DFT results

SbSBr (Pnma) | r2SCAN+D4 | magnetic moment 0.0 μB/atom
Lu2Mn3Si5 (P4/mnc) | r2SCAN (remark: the magnetic order is undecided) | largest atomic moment 2.25 μB | magnetisation 0.13 T | size of the spin polarisation at Fermi level 12 % | lead of parallel spins over the best other order -44 meV per magnetic atom